| Compound | Symmetry | Theory | Relative contribution of polar optical phonons to electron scattering in the pure crystal at 900 K [%] | n-type power factor anisotropy at 900 K (AMSET, best-axis peak over worst-axis value at the same doping) | AMSET-calculated best-axis power factor (PF) at 900 K, maximized over electron concentration [μW/(cm K²)] | σ (AMSET, ne = 10¹⁹ cm⁻³, T = 900 K) [S/cm] | Electron mobility at n = 10¹⁹ cm⁻³ and 900 K (AMSET) [cm²/Vs] |
|---|---|---|---|---|---|---|---|
| orthorhombic TaCu₃Po₄ | Fmm2, #42 | AMSET without the carriers' screening of phonons (r2SCAN's bands fitted to HSE06's, with spin-orbit coupling) | 90 | 1.5 | 31.0 | 15 | 9 |